First-principles data

Calculations on Cd substituting for Ga (site 2 of 3) in InGa5PAs5 (P2) (1 in 10) with LMBJ (remark: doubtful) yield a net magnetic moment of the simulation cell (spin only) of 0.333 μB and a maximum atom-resolved spin moment of 0.046 μB.

Calculations on a neutral Ga vacancy (site 3 of 6) in Ga6P3As2Sb (Pmm2, no. 25) (24-atom cell) with DFT-PBEsol (remark: doubtful) yield a net magnetic moment of the simulation cell (spin only) of 0.006 μB and a maximum atom-resolved spin moment of 0.001 μB.

With DFT (LDA), we obtain for a neutral K vacancy (site 2 of 2) in K2TlSbCl6 (R3, no. 146) (30-atom cell) (remark: doubtful: the moment doesn't fit the electron count, so bands are partly filled on this k-mesh) a net magnetic moment of the simulation cell (spin only) of 0.556 μB and a maximum atom-resolved spin moment of 0.084 μB.

With DFT-PBEsol, we obtain for Sc at the Ni position in ilmenite NiTiO3 (1 in 8) (remark: not the ground state) a net magnetic moment of the simulation cell (spin only) of 13 μB and a maximum atom-resolved spin moment of 1.463 μB.

Calculations on a neutral In antisite on the P site (site 1 of 4) in InAl3P4 (R3m, no. 160) (32-atom cell) with DFT-HSE06 (remark: doubtful) yield a net magnetic moment of the simulation cell (spin only) of 0.500 μB and a maximum atom-resolved spin moment of 0.093 μB.

Calculations on Ru at the In position in YInO3 (P63cm, no. 185) (1 in 6) with DFT-PBEsol yield a net magnetic moment of the simulation cell (spin only) of 3.062 μB.

Calculations on Co substituting for Ru in FeSi-type RuSi (P213) (1 in 16) with DFT-PBEsol yield a net magnetic moment of the simulation cell (spin only) of 0.995 μB and a maximum atom-resolved spin moment of 0.553 μB.

Calculations on a neutral Mg interstitial in spinel MgSc2Se4 (Fd-3m) (28-atom cell) with DFT-r2SCAN (remark: doubtful: the moment doesn't fit the electron count, so bands are partly filled on this k-mesh) yield a net magnetic moment of the simulation cell (spin only) of 0.553 μB and a maximum atom-resolved spin moment of 0.097 μB.

Calculations on Cr at the Au position in L10 AuCu (1 in 16) with DFT-HSE06 (remark: doubtful) yield a net magnetic moment of the simulation cell (spin only) of 4.538 μB.

With DFT-r2SCAN, we obtain for a neutral Rb self-interstitial in Rb2MnI6 (Fm-3m, no. 225) (36-atom cell) a net magnetic moment of the simulation cell (spin only) of 13 μB and a maximum atom-resolved spin moment of 3.850 μB.

With DFT-HSE06, we obtain for In at the Hg position in AgCuHgSiSe4 (I-4, no. 82) (1 in 4) (remark: doubtful) a net magnetic moment of the simulation cell (spin only) of 0.000 μB and a maximum atom-resolved spin moment of 0.000 μB.

Calculations on Se at the Cl position in LiH2OCl (Pmma, no. 51) (1 in 8) with PBEsol+SOC yield a net magnetic moment of the simulation cell (spin only) of 0.951 μB, a maximum atom-resolved spin moment of 0.458 μB and a maximum absolute site-resolved orbital moment m_orb of 0.115 μB.

Calculations on Ir at the Mg position in double perovskite MgLa2GeO6 (1 in 4) with SOGGA yield a net magnetic moment of the simulation cell (spin only) of 0.999 μB and a maximum atom-resolved spin moment of 0.599 μB.

Calculations on a neutral As vacancy (site 1 of 4) in Ga6AlP3As4 (Cm) (42-atom cell) with DFT-r2SCAN (remark: doubtful) yield a net magnetic moment of the simulation cell (spin only) of 0.333 μB and a maximum atom-resolved spin moment of 0.053 μB.

With TM, we obtain for Ba at the Rb position in Rb2VF4 (I4/mmm, no. 139) (1 in 8) (remark: doubtful) a net magnetic moment of the simulation cell (spin only) of 0.003 μB and a maximum atom-resolved spin moment of 2.634 μB.

Calculations on Cu at the Ni position in MnPd6Ni (P4/mmm, no. 123) (1 in 4) with vdW-DF-cx (remark: doubtful) yield a net magnetic moment of the simulation cell (spin only) of 22.92 μB.

With HISS, we obtain for V substituting for Cu in CuO (P42/mmc) (1 in 16) a net magnetic moment of the simulation cell (spin only) of 2 μB and a maximum atom-resolved spin moment of 1.960 μB.

With DFT-PBEsol, we obtain for Cs4Al4AsTe7 (P1, no. 1) (far pair) a net magnetic moment of the simulation cell (spin only) of 2 μB, a maximum atom-resolved spin moment of 0.354 μB and a pairwise interaction energy ΔE_int (positive = repulsive) of -0.013 eV.

Calculations on Rh at the Ti position (site 2 of 2) in Ni3Ti-type TiPt3 (1 in 12) with DFT-PBEsol (remark: doubtful: two programs disagree under PBEsol) yield a net magnetic moment of the simulation cell (spin only) of 1.277 μB and a maximum atom-resolved spin moment of 0.570 μB.

Calculations on Ru at the vanadium position in NbVO5 (Pnma, no. 62) (1 in 4) with DFT-PBEsol yield a net magnetic moment of the simulation cell (spin only) of 1 μB and a maximum atom-resolved spin moment of 0.409 μB.

Calculations on a neutral interstitial Li atom in CeC3O6H3 (R3m, no. 160) (26-atom cell) with DFT-HSE06 yield a net magnetic moment of the simulation cell (spin only) of 3 μB and a maximum atom-resolved spin moment of 1.029 μB.

Calculations on C at the N position (site 1 of 9) in BiN9 (P-1, no. 2) (1 in 36) with DFT (LDA) yield a net magnetic moment of the simulation cell (spin only) of 1 μB and a maximum atom-resolved spin moment of 0.175 μB.

Calculations on Zn substituting for In in Fr2ScInBr6 (Fm-3m) (1 in 4) with DD-RSH-CAM yield a net magnetic moment of the simulation cell (spin only) of 1 μB and a maximum atom-resolved spin moment of 0.402 μB.

With DFT (LDA), we obtain for Br at the O position (site 1 of 3) in Ag2BiO3 (Pnn2, no. 34) (1 in 12) a net magnetic moment of the simulation cell (spin only) of 0.988 μB and a maximum atom-resolved spin moment of 0.142 μB.